optB86b-vdW predicts that a 5-layer-thick WS2 film stacked AbA-CaC-AcA-CbC-BcB (stacking listed bottom to top, anions in uppercase) (remark: not checked against measurements) has a separation of the closest atomic planes of layers 1 and 2 (numbered bottom to top) of 3.068 angstrom, a separation of the closest atomic planes of layers 2 and 3 (numbered bottom to top) of 3.075 angstrom, a separation of the closest atomic planes of layers 3 and 4 (numbered bottom to top) of 3.066 angstrom and a separation of the closest atomic planes of layers 4 and 5 (numbered bottom to top) of 3.075 angstrom.
optB86b-vdW gives a 5-layer stack of WSe2 in AbA BcB CaC AcA CaC stacking (stacking listed bottom to top, anions in uppercase) (remark: not checked against measurements) a separation of the closest atomic planes of layers 1 and 2 (numbered bottom to top) of 3.197 angstrom, a separation of the closest atomic planes of layers 2 and 3 (numbered bottom to top) of 3.198 angstrom, a separation of the closest atomic planes of layers 3 and 4 (numbered bottom to top) of 3.188 angstrom and a separation of the closest atomic planes of layers 4 and 5 (numbered bottom to top) of 3.188 angstrom.
r2SCAN+rVV10 gives a 5-layer stack of BN in Ab Bc Ab Bc Ca stacking (stacking listed bottom to top, anions in uppercase) a separation of the closest atomic planes of layers 1 and 2 (numbered bottom to top) of 3.277 angstrom, a separation of the closest atomic planes of layers 2 and 3 (numbered bottom to top) of 3.261 angstrom, a separation of the closest atomic planes of layers 3 and 4 (numbered bottom to top) of 3.262 angstrom and a separation of the closest atomic planes of layers 4 and 5 (numbered bottom to top) of 3.277 angstrom.
optB86b-vdW gives a 4-layer stack of H-MoTe2 in AbA BaB AcA CaC stacking (sites lettered from the bottom, anions in capitals) (remark: not checked against measurements) a separation of the closest atomic planes of layers 1 and 2 (numbered bottom to top) of 3.408 angstrom, a separation of the closest atomic planes of layers 2 and 3 (numbered bottom to top) of 3.453 angstrom and a separation of the closest atomic planes of layers 3 and 4 (numbered bottom to top) of 3.405 angstrom.
LDA gives a 3-layer stack of MoSe2 in AbA CaC AcA stacking (sites lettered from the bottom, anions in capitals) (remark: not checked against measurements) a separation of the closest atomic planes of layers 1 and 2 (numbered bottom to top) of 3.046 angstrom and a separation of the closest atomic planes of layers 2 and 3 (numbered bottom to top) of 3.049 angstrom.
r2SCAN+rVV10 predicts that a stack of MoSe2, WSe2 and WSe2 (bottom to top) in AbA BcB AbA stacking (sites lettered from the bottom, anions in capitals, strained to a common lattice) (remark: not checked against measurements) has a separation of the closest atomic planes of layers 1 and 2 (numbered bottom to top) of 3.270 angstrom and a separation of the closest atomic planes of layers 2 and 3 (numbered bottom to top) of 3.282 angstrom.